[DFT (r2SCAN)] orthorhombic Ti₂VSi₂Ge (010) (space group Cmmm, no. 65), thickness t = 12.8 Å: surface energy = 1.07 J/m²
[SCAN+rVV10] trigonal Ca₂Au₂PSb (space group P3m1, no. 156), neutral Va_Ca (site 1 of 2), 24-atom cell, chemical potentials of the pure elements (remark: doubtful: it includes the strain energy of another functional's geometry): defect formation energy = 3.79 eV
[DFT (r2SCAN)] hexagonal Sc₆IrSb₂ (10-10) (space group P-62m, no. 189), thickness t = 19.8 Å: mean distance to the nearest neighbour = 2.827 Å, distance between the film's outermost nuclei = 17.98 Å, shortest distance between two atoms = 2.613 Å
[MACE-MPA-0 (machine-learned potential)] tetragonal Fe₄Al₃ (space group I4/mmm, no. 139) (remark: without LO-TO splitting): top optical phonon = 357 cm⁻¹
[DFT (r2SCAN)] RuBi2O6 (space group C2/m): lattice constant a = 15.90 Å, lattice constant b = 3.783 Å, lattice constant c = 8.046 Å
[MS0] cubic WAl₁₂ (space group Im-3, no. 204) (remark: doubtful): density of states within about 0.4 eV of the Fermi level = 0.297 states/eV per atom
[r2SCAN+D3(BJ)] 211 MAX phase Hf₂AlC (10-10), thickness t = 14.0 Å (remark: doubtful: it includes the strain energy of another functional's geometry): surface energy = 2.84 J/m²
[DFT (r2SCAN)] cubic BZO, Ir_Zr, 1 of 8 replaced: lattice constant a = 4.181 Å, mean distance from the doped site to its 6 nearest neighbours = 2.044 Å, change in volume per atom = -1.719 %